Crystal & Symmetry & Method & Remark & Result & observed \\
\hline
Zn$_2$PCl & P3m1 & PET-OMAD-S+D3(BJ) (machine-learned potential) & - & G$_{Hill}$ 17.12 GPa; polycrystalline Young's modulus (Hill) 45.65 GPa; elastic modulus C$_{11}$ 106.8 GPa; elastic modulus C$_{12}$ 59.03 GPa; elastic modulus C$_{13}$ 15.47 GPa; elastic modulus C$_{33}$ 57.26 GPa & - \\
HfPtS$_2$Se$_2$ & P2/m & MACE-MPA-0+D3(BJ) (machine-learned potential) & - & G$_{Hill}$ 18.67 GPa; polycrystalline Young's modulus (Hill) 49.06 GPa; isotropic Poisson ratio (VRH) 0.314 & - \\
ordered Hf$_{0.75}$Ti$_{0.25}$C & Cmmm & MACE-MPA-0 (machine-learned potential) & - & G$_{Hill}$ 196.8 GPa; polycrystalline Young's modulus (Hill) 473.7 GPa; isotropic Poisson ratio (VRH) 0.204; polycrystalline longitudinal elastic wave velocity v$_l$ 6.980 km/s; shear sound speed (polycrystalline) 4.257 km/s; Debye temperature from elastic constants 610.2 K & - \\
Zr$_2$HfCN$_2$ & P3m1 & PET-OMAD-S (machine-learned potential) & - & G$_{Hill}$ 147.8 GPa; polycrystalline Young's modulus (Hill) 366.0 GPa; elastic modulus C$_{11}$ 422.7 GPa; elastic modulus C$_{12}$ 126.7 GPa; elastic modulus C$_{13}$ 153.9 GPa; elastic modulus C$_{33}$ 386.0 GPa & - \\
ordered In$_{0.5}$Ga$_{0.5}$P$_{0.5}$Sb$_{0.5}$ & Pmm2 & PBEsol & - & G$_{Hill}$ 30.18 GPa; polycrystalline Young's modulus (Hill) 77.10 GPa & - \\
wurtzite indium antimonide & - & PBE & doubtful & G$_{Hill}$ 17.41 GPa; polycrystalline Young's modulus (Hill) 45.03 GPa; elastic modulus C$_{11}$ 60.75 GPa; elastic modulus C$_{12}$ 29.03 GPa; elastic modulus C$_{13}$ 18.24 GPa; elastic modulus C$_{33}$ 74.64 GPa & InSb (F-43m): shear modulus = 23 GPa (isotropic average); InSb (zincblende, F-43m): Young's modulus = 61.9 GPa (isotropic polycrystal average) \\
GeSi$_2$ & I$\bar{4}$m2 & r²SCAN & - & G$_{Hill}$ 66.48 GPa; polycrystalline Young's modulus (Hill) 159.4 GPa; elastic modulus C$_{11}$ 185.1 GPa; elastic modulus C$_{12}$ 25.47 GPa; elastic modulus C$_{13}$ 54.61 GPa & - \\
WCr$_3$Al$_2$C$_2$ & P3m1 & PET-OMat-S (machine-learned potential) & - & G$_{Hill}$ 110.4 GPa; polycrystalline Young's modulus (Hill) 274.0 GPa; elastic modulus C$_{11}$ 321.7 GPa; elastic modulus C$_{12}$ 82.18 GPa; elastic modulus C$_{13}$ 116.8 GPa; elastic modulus C$_{33}$ 312.7 GPa & - \\